Computed values

formula & symmetry & system & functional & remark & result \\
\hline
Ge7Si3 & I-4m2 & Ga substituting for Ge (site 3 of 4), 1 in 21 & DFT (PBEsol) & - & substitution energy 0.3 eV \\
LiMgH3 & R-3 & - & DFT (PBEsol) & doubtful & hole mass (harmonic mean over directions) 1.046 m_e \\
Ir6Te3S & R3 & - & DFT (PBEsol) & - & density of states within about 0.4 eV of the Fermi level 0.780 states/eV per atom \\
LaZnAsN & P63mc & - & r2SCAN+SOC & - & density of states within about 0.2 eV of the Fermi level 0.878 states/eV per atom \\
Pb3Sn2SeTe4 & I4/mmm & - & DFT (r2SCAN) & doubtful: the gap is so narrow that the bands may be inverted & electron effective mass 0.18 electron masses \\
Mg2SeTe & R3m & (11-20) surface, slab thickness = 15.3 Å & HSE12 & - & computed band gap 3.3 eV \\
BaAuIn3 & I4mm & (100) surface, 7.1 Å film & DFT (r2SCAN) & - & mean distance to the nearest neighbour 2.945 Å; distance between the film's outermost nuclei 5.136 Å; shortest distance between two atoms 2.742 Å \\
PbVAsO6 & P312 & (11-20) surface, slab thickness = 5.0 Å & HISS+SOC & doubtful: it includes the strain energy of another functional's geometry & surface energy 0.1 J/m² \\
InS & - & germanium dopant on an indium site in a sheet, sublattice concentration 1/18 & PBEsol+D3(BJ) & doubtful & work function 4.5 eV \\
SnGeSi & I-4m2 & - & B1WC & - & computed widest gap near the Fermi level 0.885 eV; computed gap between filled and empty levels 0.885 eV \\
Ti6Ru5Ir & Immm & - & DFT (PBEsol) & without LO-TO splitting & highest zone-center phonon 331 cm⁻¹ \\
Nb3Te2 & I4/mmm & phosphorus dopant on a tellurium site, sublattice concentration 1/10 & BEEF-vdW & - & substitution energy -0.4 eV \\
Ti3Cu4Ge2 & P-62m & - & DFT (PBEsol) & - & density of states within about 0.2 eV of the Fermi level 0.480 states/eV per atom; shear modulus (Hill average) 79.63 GPa; Young's modulus (Hill average) 204.1 GPa; elastic constant C11 251.8 GPa; elastic constant C12 95.02 GPa; elastic constant C13 121.5 GPa \\
Be2Hf & P6/mmm & (11-20) surface, 11.3 Å film & r2SCAN+SOC & - & density of states within about 0.2 eV of the Fermi level 0.801 states/eV per atom \\
VPd5 & Cmmm & - & DFT (PBEsol) & - & density of states within about 0.4 eV of the Fermi level 1.070 states/eV per atom; spin polarisation near the Fermi level 18.49 %; largest spin moment on one atom 0.522 μB \\
MgZrPd2 & P4/mmm & (110) surface, slab thickness = 4.5 Å & optB88-vdW & - & density of states within about 0.2 eV of the Fermi level 0.594 states/eV per atom \\